1. VRhGa (P63/mmc): r2SCAN nearest-neighbour bond length d(Rh–Ga) 2.51 Å, distance between nearest vanadium atoms 2.53 Å
2. C₁₀H₈ClN₃O₂Zn (No. 2): r2SCAN+rVV10 elastic constant C44 8.5 GPa, elastic constant C55 7.2 GPa, elastic constant C66 3.9 GPa, elastic constant C14 0.2 GPa, elastic constant C15 0.2 GPa, elastic constant C16 -0.2 GPa
3. Ir2Zn11 (I-43m): r2SCAN position of the reflectivity dip 520 nm, reflectance at the dip minimum 49 %
4. BaGa₂GeSe₆ (No. 1): r2SCAN+rVV10 B0 34 GPa
5. C20H10N4O2 (P-1): r2SCAN + SOC valence-band spin splitting 0.00 meV, spin-splitting coefficient αVB 0.00 eV Å, SOC-induced conduction-band spin splitting 0.00 meV, spin-splitting parameter α of the conduction band 0.00 eV Å
6. Rh₄Pt₄In (No. 139): r2SCAN occupation n_4d per Rh atom 8.2, EF-referenced center of mass of the occupied Rh 4d partial DOS -2.54 eV, occupation n_5d per Pt atom 8.9, EF-referenced center of mass of the occupied Pt 5d partial DOS -3.51 eV, occupation n_5s per In atom 1.0, EF-referenced center of mass of the occupied In 5s partial DOS -7.12 eV
7. Ba₂CaSb₂ (No. 14): r2SCAN+rVV10 elastic constant C44 11.3 GPa, elastic constant C55 10.0 GPa, elastic constant C66 14.9 GPa, elastic constant C15 0.2 GPa, elastic constant C25 -0.2 GPa, elastic constant C35 1.6 GPa
8. LiAc₂PdO₆ (No. 14): HSE06 calculated minimum direct band gap 0.61 eV
9. Ca₂LaPaBi₄ (No. 10): r2SCAN+rVV10 hole eff. mass (7° from [101]) 0.22 m_0, hole effective mass along b 0.97 m_0, hole eff. mass (8° from [101̄]) 4.9 m_0
10. Mn₅B₆ (No. 65): r2SCAN reflectivity at 450 nm 48 %, reflectivity at 550 nm 51 %, reflectivity at 633 nm 53 %, reflectivity at 650 nm 53 %
11. TiVInC (No. 187): r2SCAN occupation n_5p per In atom 2.3, EF-referenced center of mass of the occupied In 5p partial DOS -3.29 eV, occupation n_2p per C atom 3.3, EF-referenced center of mass of the occupied C 2p partial DOS -4.07 eV
12. Pd₂Zn (No. 164): r2SCAN imaginary part of the dielectric constant due to interband transitions at 0.5 eV 36, imaginary part of the dielectric constant due to interband transitions at 0.75 eV 54, imaginary part of the dielectric constant due to interband transitions at 1 eV 51, imaginary part of the dielectric constant due to interband transitions at 1.25 eV 39, imaginary part of the dielectric constant due to interband transitions at 1.5 eV 25, imaginary part of the dielectric constant due to interband transitions at 2 eV 17
13. TiTa₆Mo₅ (No. 65): r2SCAN density of states at the Fermi level with spin-orbit coupling 0.89 per eV per atom
14. SrPbMo₂O₈ (No. 119): r2SCAN in-plane (ab) hole effective mass 3.8 m_0, m*h,∥c 1.1 m_0
15. Li₂Ti₂RhIrGa₂ (No. 115): r2SCAN reflectivity at 450 nm 54 %, reflectivity at 550 nm 56 %, reflectivity at 633 nm 55 %, reflectivity at 650 nm 55 %
16. Ca2Au9Bi (R-3m): r2SCAN plasma energy ħω_p 3.78 eV, root-mean-square Fermi velocity 6.80 ×10⁵ m/s, λ × ρ0 24.4 ×10⁻¹⁶ Ω m², minimum unscreened plasma frequency 3.35 eV, largest intraband plasma frequency 4.52 eV, ρ × λ (best axis) 18.0 ×10⁻¹⁶ Ω m²
17. CoTi₂O₅ (No. 63): r2SCAN+U electric field gradient Vzz at Co 4.96 ×10²¹ V/m², EFG asymmetry (Co) 0.69, abs(CQ) for Co 50.4 MHz, highest ν_NQR(Co) 10.2 MHz, electric field gradient Vzz at Ti 1.81 ×10²¹ V/m², EFG asymmetry (Ti) 0.60
18. Zr₄MnN₂ (No. 63): r2SCAN cell volume per atom 16 Å³ per atom
19. NbRh₅Pt₆ (No. 71): r2SCAN D(EF) 1.23 per eV per atom
20. CaGe3 (R-3m): r2SCAN formation energy per atom -0.2 eV/atom
21. Sr₄ZnIn₂ (No. 166): r2SCAN ρ × λ (worst axis) 42.5 ×10⁻¹⁶ Ω m², spin polarization P of the electric current -16 %
22. Bi₂AlSe₂BrCl₄ (No. 2): r2SCAN+rVV10 electric field gradient Vzz at Al 0.93 ×10²¹ V/m², EFG asymmetry (Al) 0.60, abs(CQ) for Al 3.31 MHz, highest ν_NQR(Al) 0.936 MHz
23. MgRh₂Pt (No. 74): r2SCAN imaginary part of the dielectric constant due to interband transitions at 3 eV 10, imaginary part of the dielectric constant due to interband transitions at 5 eV 5.8
24. YMg6Ti (P4/mmm): r2SCAN ρ × λ (worst axis) 37.0 ×10⁻¹⁶ Ω m²
25. Yb₃Co₂H₁₂ (No. 164): HSE06 calculated Eg 1.3 eV
26. TlOF (No. 62): r2SCAN effective electron mass in the a direction 0.28 m_0, effective electron mass in the c direction 0.31 m_0, electron effective mass along b 0.38 m_0
27. Au₅InSb (No. 123): r2SCAN nearest-neighbour bond length d(Au–Sb) 2.89 Å, nearest-neighbour bond length d(Au–In) 2.93 Å
28. Na₃PtIn₃O₈ (No. 166): r2SCAN nearest-neighbour bond length d(Pt–O) 2.04 Å, nearest-neighbour bond length d(In–O) 2.19 Å, nearest-neighbour bond length d(Na–O) 2.42 Å
29. PbC2O4 (P-1): r2SCAN+rVV10 average Bader volume of Pb 22.2 Å3, average Bader volume of C 4.6 Å3, average Bader volume of O 14.5 Å3
30. Ca₂Gd₂NiMnO₈ (No. 8): r2SCAN+U energy above hull (E_hull) 44 meV atom⁻¹, ρ_calc 6.25 g cm⁻³
31. Ti₄Rh₅In (No. 123): r2SCAN B0 187 GPa
32. ScVRh₂Sb₂ (No. 31): r2SCAN average Bader volume of Sc 11.1 Å3, average Bader volume of V 11.6 Å3, average Bader volume of Rh 21.5 Å3, average Bader volume of Sb 25.0 Å3